Q: What does DFT-r2SCAN give for interstitial H in Ba3TiCo11As36 in P-3?
A: The E_b of one added H atom is -0.56 eV, the excess volume of the cell with one added H atom over the pristine cell is 3.8 Å³ and the change in total magnetic moment of the cell on adding one H atom is -0.21 μ_B.

Q: What does DFT-HSE06 give for Ca3 Mg21 Mn4 O32 in Cmmm?
A: The theoretical energy band gap is 4.33 eV.

Q: What does r2SCAN+rVV10 give for Cl1 Mo1 S7 Se8 Si7 in P1?
A: The calculated density is 3.27 g/cm3, the E_compound − E_competing phases is 115 meV/atom and the atomisation energy per atom is 4.07 eV per atom.

Task: estimate the the study of a defect in HSE06 (with r2SCAN+rVV10's lattice and size correction) result for the H_i defect in Cu2 Ge1 Hg1 Se3 Te1 in Cm.
Answer: H⁺ interstitial formation energy at the valence band edge with respect to gas-phase H2 (HSE06 hybrid functional) 1.17 eV

Task: estimate the DFT-r2SCAN result for the (201) surface of Ni4IrPd3 in P4/mmm.
Answer: γ_surf 1.75 J m⁻²

Q: What does DFT-r2SCAN give for Na1 Ta1 Te2 in P63/mmc?
A: The shear modulus of elasticity is 32 GPa and the elastic modulus is 80 GPa.

Task: estimate the DFT-r2SCAN result for Cu1 Rh3 (213) in I4/mmm.
Answer: γ_surf 2.33 J m⁻²

Q: What does r2SCAN+rVV10 give for Al1 As2 Cs2 Li1 in P-4m2?
A: The shear modulus of elasticity is 20 GPa and the elastic modulus is 48 GPa.